{"formula": "FeGaTeO6", "sg": "P-31c", "xc": "DFT (r2SCAN)", "mean atomic volume [Å³/atom]": 11}